crystal  case  method  remark  result
a-HfO<sub>2</sub> with an OH site density of 6.7 sites/nm²  dichlorobis(cyclopentadienyl)hafnium adsorbed, 1.19 nm² surface unit cell  transition-state theory on HSE06-D3(BJ)//r2SCAN+rVV10  not checked against measurements; one patch of a glass that a learned potential made  Arrhenius E<sub>a</sub> for molecular desorption at 250 °C 1.59 eV; log10(k<sub>des</sub>/s⁻¹) for molecular desorption at 150 °C -1.3; log10(k<sub>des</sub>/s⁻¹) for molecular desorption at 250 °C 2.3; log10(k<sub>des</sub>/s⁻¹) for molecular desorption at 350 °C 4.8; log10(k<sub>des</sub>/s⁻¹) for molecular desorption at 450 °C 6.5
a-Si<sub>3</sub>N<sub>4</sub> with an areal density of 4.3 per nm² for NH<sub>2</sub> and 4.3 per nm² for NH  RuO4 adsorbed on a full inhibitor layer of acetic acid (bound by AcOH + NH2* → C2H3O2* + NH3; 4.3 per nm²), less one molecule per cell,, 1.16 nm² surface unit cell  transition-state theory on r2SCAN+rVV10  not checked against measurements; one patch of a glass that a learned potential made; the slab has a lower form; with estimated vibrations  Arrhenius E<sub>a</sub> for molecular desorption at 250 °C 0.57 eV; base-10 logarithm of the Arrhenius A factor for non-dissociative desorption in s⁻¹ at 250 °C 15.4; log10(k<sub>des</sub>/s⁻¹) for molecular desorption at 150 °C 8.6; log10(k<sub>des</sub>/s⁻¹) for molecular desorption at 250 °C 9.9; log10(k<sub>des</sub>/s⁻¹) for molecular desorption at 350 °C 10.8
a-TiO<sub>2</sub> with an OH site density of 4.1 sites/nm²  MoO2Cl2 adsorbed on a full inhibitor layer of acetylacetone (enol) (bound by Hacac + OH* → C5H7O2* + H2O; 2.0 per nm²), less one molecule per cell,, 1.46 nm² surface unit cell  transition-state theory on r2SCAN+rVV10  not checked against measurements; a better pose may have been missed; one patch of a glass that a learned potential made; with estimated vibrations  Arrhenius E<sub>a</sub> for molecular desorption at 400 °C 1.12 eV; base-10 logarithm of the Arrhenius A factor for non-dissociative desorption in s⁻¹ at 400 °C 17.2; log10(k<sub>des</sub>/s⁻¹) for molecular desorption at 250 °C 6.3; log10(k<sub>des</sub>/s⁻¹) for molecular desorption at 400 °C 8.8; log10(k<sub>des</sub>/s⁻¹) for molecular desorption at 550 °C 10.3
hydroxylated m-ZrO<sub>2</sub>(-111) with 4.5 bridging OH/nm²  tricarbonyl(trimethylenemethane)ruthenium adsorbed on a full inhibitor layer of butylphosphonic acid (bound by BuPO3H2 + OH* → PC4H10O3* + H2O; 4.5 per nm²), 1.33 nm² surface unit cell  transition-state theory on HSE06-D3(BJ)//r2SCAN+rVV10  not checked against measurements; the reference layer relaxed to a lower form; with estimated vibrations  Arrhenius E<sub>a</sub> for molecular desorption at 250 °C 0.48 eV; log10(k<sub>des</sub>/s⁻¹) for molecular desorption at 150 °C 11.8; log10(k<sub>des</sub>/s⁻¹) for molecular desorption at 250 °C 12.9
methylated amorphous SiO<sub>2</sub> as a model for SiOCH, with 2.8 Si–CH<sub>3</sub> nm⁻² and 1.4 OH nm⁻²  triisobutylaluminium adsorbed, 1.45 nm² surface unit cell  transition-state theory on HSE06-D3(BJ)//r2SCAN+rVV10  not checked against measurements; crowded by its periodic images; one patch of a glass that a learned potential made; the slab may have a lower form  Arrhenius E<sub>a</sub> for molecular desorption at 250 °C 1.29 eV; log10(k<sub>des</sub>/s⁻¹) for molecular desorption at 150 °C 4.6; log10(k<sub>des</sub>/s⁻¹) for molecular desorption at 250 °C 7.5; log10(k<sub>des</sub>/s⁻¹) for molecular desorption at 350 °C 9.5; log10(k<sub>des</sub>/s⁻¹) for molecular desorption at 450 °C 10.9
clean molybdenum (110) surface  MoO2Cl2 adsorbed on a full inhibitor layer of trichloro(propyl)silane (bound by Si(nPr)Cl3 → SiC3H7* + 3 Cl*; 2.0 per nm²), 1.54 nm² surface unit cell  transition-state theory on r2SCAN+rVV10  not checked against measurements; it binds more strongly between the inhibitors; rates may be too high at low temperature; with estimated vibrations  Arrhenius E<sub>a</sub> for molecular desorption at 400 °C 0.47 eV; base-10 logarithm of the Arrhenius A factor for non-dissociative desorption in s⁻¹ at 400 °C 16.4; log10(k<sub>des</sub>/s⁻¹) for molecular desorption at 250 °C 11.9; log10(k<sub>des</sub>/s⁻¹) for molecular desorption at 400 °C 12.9
bare TiN(100)  MoCl5 adsorbed on a full inhibitor layer of methanethiol (bound by MeSH → CH3S* + ½ H2; 6.2 per nm²), less one molecule per cell,, 1.78 nm² cell  transition-state theory on r2SCAN+rVV10  not checked against measurements; it binds more strongly between the inhibitors; its electronic state is in doubt; the adsorbed precursor is ionized, so this holds only at about one per cell; with estimated vibrations  Arrhenius E<sub>a</sub> for molecular desorption at 400 °C 1.37 eV; base-10 logarithm of the Arrhenius A factor for non-dissociative desorption in s⁻¹ at 400 °C 16.8; log10(k<sub>des</sub>/s⁻¹) for molecular desorption at 250 °C 3.6; log10(k<sub>des</sub>/s⁻¹) for molecular desorption at 400 °C 6.6; log10(k<sub>des</sub>/s⁻¹) for molecular desorption at 550 °C 8.4
a-Al<sub>2</sub>O<sub>3</sub> with an OH site density of 7.2 sites/nm²  MoO2Cl2 adsorbed on a full inhibitor layer of butyltrihydroxysilane (bound by Si(nBu)(OH)3 + OH* → SiC4H11O3* + H2O; 3.6 per nm²), 1.11 nm² surface unit cell  transition-state theory on HSE06-D3(BJ)//r2SCAN+rVV10  not checked against measurements; one patch of a glass that a learned potential made; the slab has a lower form; with estimated vibrations  Arrhenius E<sub>a</sub> for molecular desorption at 400 °C 0.75 eV; log10(k<sub>des</sub>/s⁻¹) for molecular desorption at 250 °C 10.0; log10(k<sub>des</sub>/s⁻¹) for molecular desorption at 400 °C 11.6; log10(k<sub>des</sub>/s⁻¹) for molecular desorption at 550 °C 12.6